formula & space group & system & method & theoretical band gap [eV] \\
\hline
BaAg5 & #191 & -0.8% biaxial strain in the (0001) plane & GGA-PBEsol & 0.00 \\